Calculated properties

compound, system, theory, remark, segregation energy referenced to the solute's lowest-energy site in bulk Cu (negative values favor segregation) [eV]
Bi diffusion along the coincidence interface of Cu(111) with bcc Ta(110), "matched at 14:10 surface cells, rotated by 10.2°, Ta strained by 3.1% and -2.7%", DFT (r2SCAN), this method missed its lab check; an idealized interface, -0.65